wurtzite ZnO (space group P6_3mc), pair made of a substitutional Ag impurity at the Zn site and a substitutional N impurity at the O site, charge +2, spin 1, about Cs symmetry, nucleus: Zn with 4 O at 1.92 to 2.11 Å, 2.89 Å from the atom with the most spin, mean of 2 alike
functional: DFT-HSE06
remark: the isotropic part lacks core polarization
⁶⁷Zn Fermi contact parameter a: 4.51 MHz
axial component (A∥ − A_iso)/2 of the ⁶⁷Zn hyperfine tensor: 1.06 MHz